{"compound": "tetragonal TiSrO₃", "system": "Re(Ti) defect, net spin 1 μB at charge +2 and 2 μB at charge +1", "method": "DD-r2SCAN", "remark": "depends on the cell's size; may include a distortion of the host itself; such values missed their lab check", "Eem for electron capture at q = +2 (vertical, if radiative) [eV]": 0.37, "vertical optical transition energy for electron ionization at q = +1 [eV]": 2.24, "vertical emission energy for radiative hole capture at charge state +1 [eV]": 1.51, "vertical photoionization energy for hole emission from charge state +2 [eV]": 3.38}
{"compound": "bixbyite Y₂O₃", "system": "Bi(Y) defect, on the Y site with 6 O neighbours at a mean 2.28 Å, net spin 1 μB at charge -3 and 0 μB at charge -4", "method": "HSE06", "remark": "one charge is never the lowest (negative U); it has rearranged away from the named sites; the same atoms are lower as another defect; the host also self-traps holes; such energies were too low in their lab check", "vertical emission energy for radiative hole capture at charge state -4 [eV]": 4.18}
{"compound": "AlN (aluminum nitride)", "system": "(Hᵢ + B(Al)) complex, net spin 1 μB at charge 0 and 0 μB at charge -1, in a metastable form at charge 0", "method": "r2SCAN", "remark": "one charge is never the lowest (negative U); such energies were too low in their lab check", "Eem for electron capture at q = 0 (vertical, if radiative) [eV]": 2.75, "vertical optical transition energy for electron ionization at q = -1 [eV]": 4.28, "vertical emission energy for radiative hole capture at charge state -1 [eV]": 0.63, "vertical photoionization energy for hole emission from charge state 0 [eV]": 2.16}
{"compound": "diamond cubic Si", "space_group": "Fd-3m", "system": "O on Si's site, net spin 1 μB at charge +1 and 0 μB at charge 0", "method": "DD-r2SCAN", "remark": "it has rearranged away from the named sites; a lower electronic state was found; such values missed their lab check", "Eem for electron capture at q = +1 (vertical, if radiative) [eV]": 0.76, "vertical photoionization energy for hole emission from charge state +1 [eV]": 0.39}